First-principles data

| Crystal | Space group | System | Functional | Remark | Result |
|---|---|---|---|---|---|
| HfF4 (100) | - | reaction Hf* + 4 F* + 2 H(Me2amd)(g) → Hf vacancy + HfF2(Me2amd)2(g) + 2 HF(g) (Me2amd = N,N'-dimethylacetamidinate) at a top Hf atom (originally bonded to 6 F), 1.52 nm² supercell | r²SCAN+rVV10 | this method missed its lab check on which materials etch | overall ΔE per removed atom 4.29 eV |
| adatom of lutetium on the Lu-terminated (010) facet of LuSi in the CrB structure | - | unreconstructed surface, lowest-energy termination | PBEsol | not checked against measurements; uses lower magnetic states in which it wasn't relaxed; this ideal face wouldn't be stable in equilibrium | effective formation energy, measured from the perfectly stoichiometric bulk crystal at 300 °C 2.50 eV |
| 5-layer stack of WS2 in AbA CaC BcB AbA BaB stacking | - | stacking sequence read from the bottom up, capital letters denote anions | r²SCAN+rVV10 | - | distance between neighboring atomic planes at the interface of layers 1 and 2 from the bottom 3.128 angstrom; distance between neighboring atomic planes at the interface of layers 2 and 3 from the bottom 3.118 angstrom; distance between neighboring atomic planes at the interface of layers 3 and 4 from the bottom 3.118 angstrom; distance between neighboring atomic planes at the interface of layers 4 and 5 from the bottom 3.136 angstrom |
| clean (111) surface of rhodium | - | surface Rh atom (bonded to 9 Rh, and to 2 C of the adsorbate; 0.1 Å above the adsorbate-free surface's top heavy atom; one of 2 alike) beside intact adsorbed aniline, surface coverage 1.01 nm⁻² | r²SCAN on r²SCAN+rVV10 geometries | - | ground-state q_Bader(Rh) 0.06 e; final-state Bader charge of Rh, including the core-hole charge -0.06 e |
| Ta5Ge3 | I4/mcm | r2SCAN structure | r2SCAN | - | ballistic conductance per unit area across the (001) plane 0.296 ×10¹⁵ S/m²; ballistic conductance per unit area across the (100) plane 0.253 ×10¹⁵ S/m²; ballistic conductance per unit area across the (110) plane 0.261 ×10¹⁵ S/m²; ballistic conductance per unit area across the (101) plane 0.296 ×10¹⁵ S/m²; ballistic conductance per unit area across the (111) plane 0.294 ×10¹⁵ S/m² |
| amorphous In-Ga-Zn oxide (In:Ga:Zn = 2:1:1) | - | In atom (bonded to 6 O; 3.44 Å from the defect) at an O vacancy holding one H (charge -1; as H on metal; the missing O was bonded to 1 In, 1 Ga and 1 Zn; nearest metals In at 2.2 Å, In at 2.6 Å, Ga at 3.3 Å, Zn at 3.6 Å and Ga at 3.8 Å) | LAK on r²SCAN geometries | such values missed their lab check, which had only other elements; a learned potential made the glass; it may ionize in a larger cell; metals trap two of the electrons, and in HSE06 such forms are almost never as stable as charge +1; includes a lasting rearrangement of the glass | ¹¹⁵In quadrupolar coupling constant C_Q -135 MHz |
| the aqueous cleavage of the Ge-O bond of GeH(GeH3)2-OH (a cluster model of germanium) by HF with H3O⁺ | - | 3 further explicit waters, etchant at 1 mol/L, its parts already together, associative path | ωB97M-V/SMD//B3LYP-D4 | this method missed its lab check; no saddle was found, so a constrained structure stands in for it | G(TS2) − G(separated reactants) for the Ge–O bond-breaking step at 25 °C 10.1 kJ mol⁻¹ |
| IGZO | P2/m | complex of N incorporated on the O sublattice and the Zn vacancy, Ga and Zn ordered in rows, charge -2, spin 1/2, on the O site with 2 Ga and 2 Zn at a mean 2.03 Å, about Cs symmetry, nucleus: In with 6 O at 2.14 to 2.23 Å, 3.1 Å from the atom with the most spin | DD-PBE0 on HSE06 geometries | the isotropic part lacks core polarization | indium-115 isotropic HFC constant -41.2 MHz; ¹¹⁵In dipolar hyperfine coupling T (A∥ = A_iso + 2T) 0.28 MHz |
| β1-NiZn | P4/mmm | (111) top surface, current in that plane and perpendicular to [1-10], single crystal with fully diffuse surfaces | r²SCAN + a Boltzmann size-effect model | not checked against measurements; its bulk resistivity comes from a calculation that missed its lab check | 295 K resistivity of a square nanowire, 5 nm × 5 nm cross-section 13.7 μΩ·cm; 295 K resistivity of a square nanowire, 10 nm × 10 nm cross-section 8.85 μΩ·cm; 295 K resistivity of a square nanowire, 20 nm × 20 nm cross-section 6.12 μΩ·cm |
| cubic strontium titanium oxide | - | interstitial F | DD-RSH-CAM | a lower state may be missing; this method missed its lab check | maximum stable charge state, q_max 1 e; lowest stable charge state q -1 e |
| alpha-gallia | - | F incorporated on the O sublattice, charge state +1, free-carrier scattering neglected, directionally averaged | HSE06 (partly with r²SCAN force constants) + T-matrix and Boltzmann transport | the same calculation in r2SCAN missed its lab check on dopants that give free carriers; the defect's scattering is probably a little low | κ_ph (T = 300 K, n_def = 1 × 10¹⁷ cm⁻³) 14.7 W/(m K); lattice thermal conductivity at 300 K for a defect concentration of 1 × 10¹⁸ cm⁻³ 14.7 W/(m K); lattice thermal conductivity (LTC) with 1 × 10^19 defects/cm^3 at T = 300 K 14.6 W/(m K); lattice thermal conductivity at 300 K for a defect concentration of 1 × 10²⁰ cm⁻³ 14.2 W/(m K); phonon thermal conductivity at 300 K and a defect density of 1 × 10²¹ cm⁻³ 11.7 W/(m K) |
| HCHO adsorbed on Al/Ir-terminated IrAl(110) | - | - | rev-vdW-DF2 | - | shortest C–Ir bond length between adsorbate and surface 2.14 angstrom; shortest O–Al bond length between adsorbate and surface 1.85 angstrom; shortest O–Ir bond length between adsorbate and surface 2.26 angstrom; d(C–H) in the adsorbate 1.10 angstrom; d(C–O) in the adsorbate 1.45 angstrom |